At the RPBE level, Al2LaLuO6 (space group Fm-3m) shows an electron effective mass of 0.53 electron masses. At the AM05 level, lanthanum scandate (space group P3m1) (at 16 GPa) shows an electron effective mass of 1.08 electron masses. According to GFN1-xTB (tight binding), SnSi4C5 (space group I-4m2) (+0.75% biaxial strain in the (100) plane) has an electron effective mass of 0.45 electron masses. At the DFT-PBE level, I2Li4Se2Sr (space group P4/mmm) (+2% uniaxial strain along [110]) shows an electron effective mass of 0.57 electron masses. At the DFT (LDA) level, ThCdSe3 (space group Cmcm) shows an electron effective mass of 0.19 electron masses. At the rev-vdW-DF2 level, HfN8Si5 (space group Pm) shows an electron effective mass of 0.97 electron masses. According to DFT-PBEsol, CdMnTe2 (space group Cm) (+2.25% shear strain between [100] and [010]) (remark: doubtful) has an electron effective mass of 1.22 electron masses. At the GLLB-SC level, AlH4Tl (space group I4/mcm) (+4.5% biaxial strain in the (001) plane, other dimensions held) shows an electron effective mass of 0.35 electron masses. At the DFT-r2SCAN level, Ba2ZrSnO6 (space group P4/mmm) shows an electron effective mass of 0.32 electron masses. At the LAK level, O8SiSnZn4 (space group C2/m) shows an electron effective mass of 0.28 electron masses. At the DFT-r2SCAN level, K2PO3F (space group Pnma) shows an electron effective mass of 0.53 electron masses. At the DFT-PBEsol level, AlB2In3N6 (space group Cm) (at 10 GPa) shows an electron effective mass of 0.25 electron masses. According to GLLB-SC, CdMg6O8Zn (space group P4/mmm) has an electron effective mass of 0.32 electron masses. According to PBE+D3, Au3CsO2 (space group P-3m1) (remark: doubtful) has an electron effective mass of 1.58 electron masses. According to r²SCAN+rVV10, TiZrGe2O8 (space group I-4m2) (remark: doubtful) has an electron effective mass of 3.71 electron masses. According to DFT-PBEsol, silver chromium disulfide (space group R3m) (+0.75% uniaxial strain along [1-100]) (remark: doubtful) has an electron effective mass of 0.68 electron masses. According to revPBE, ordered Ga0.875Al0.125P (space group P3m1) has an electron effective mass of 0.17 electron masses. According to rev-vdW-DF2, Ge8SSe7 (space group Pm) (+3.6% shear strain between [010] and [100]) (remark: doubtful) has an electron effective mass of 0.24 electron masses. At the GFN1-xTB (tight binding) level, WMo2S6 (space group P3m1) (-2% uniaxial strain along [11-20]) (remark: doubtful: it relaxed to a cell whose proportions differ from the given one's by over 8%) shows an electron effective mass of 0.90 electron masses. According to TPSS, Cd2Se3Te2Zn3 (space group R3m) (remark: doubtful: the gap is so narrow that the bands may be inverted) has an electron effective mass of 0.07 electron masses. According to optB88-vdW, tungsten triselenide (space group P4/ncc) (-1.5% biaxial strain in the (001) plane, other dimensions held) has an electron effective mass of 0.33 electron masses. At the DFT-PBE level, Mg2Pb4S5Se (space group P3m1) shows an electron effective mass of 0.55 electron masses. At the DFT (LDA) level, B2 sodium chloride (space group Pm-3m) shows an electron effective mass of 0.35 electron masses. At the DFT (LDA) level, AlAsIn2P2 (space group P3m1) shows an electron effective mass of 0.06 electron masses.